Q: What does r2SCAN meta-GGA give for orthorhombic FePO4 [C222_1, orthorhombic]?
A: The shear modulus μ is 16 GPa and the modulus of elasticity is 31 GPa.

Q: What does r2SCAN meta-GGA give for monoclinic CoNiNa2O4 [P2/m, monoclinic] (remark: the magnetic order is undecided)?
A: The maximum on-site magnetic moment is 0.95 μ_B, the spontaneous magnetization is 0.15 T and the ferromagnetic stabilization energy relative to the lowest competing magnetic order is 1 meV per magnetic atom.

Q: What does r2SCAN+U give for monoclinic Mn8Er7O24 [Pm, monoclinic]?
A: The volume per atom is 10.9 Å³/atom.

Q: What does HSE06 hybrid DFT give for rhombohedral MoWBeN4 [R3m, rhombohedral]?
A: The calculated smallest direct gap is 0.83 eV.

Q: What does r2SCAN meta-GGA give for orthorhombic AgFe2Ge [Pmn2_1, orthorhombic]?
A: The magnetic moment per atom is 1.38 μB/atom.

Task: estimate the r2SCAN meta-GGA result for orthorhombic Cu3V5Nb2 [Pmma, orthorhombic].
Answer: calculated band gap 0.00 eV

Task: estimate the r2SCAN meta-GGA result for orthorhombic AlMg2BO4F2 [Pnma, orthorhombic].
Answer: volume per atom 9.0 Å³/atom

Q: What does HSE06 hybrid DFT give for YOsO4 [P2/c]?
A: The calculated band gap is 2.53 eV.

Task: estimate the r2SCAN meta-GGA result for tetragonal Mn2GeO4 [P-42m, tetragonal].
Answer: volume per atom 13.8 Å³/atom

Q: What does r2SCAN+U+rVV10 give for triclinic CoSbO6P [P-1, triclinic]?
A: The maximum on-site magnetic moment is 2.58 μ_B, the spontaneous magnetization is 0.00 T and the ferromagnetic stabilization energy relative to the lowest competing magnetic order is -4 meV per magnetic atom.

Q: What does r2SCAN+rVV10 give for triclinic MoSnN [P-1, triclinic]?
A: The ΔH_f is -0.32 eV/atom.

Q: What does r2SCAN meta-GGA give for orthorhombic AlCo2 [Pnma, orthorhombic]?
A: The magnetic moment per atom is 1.00 μB/atom.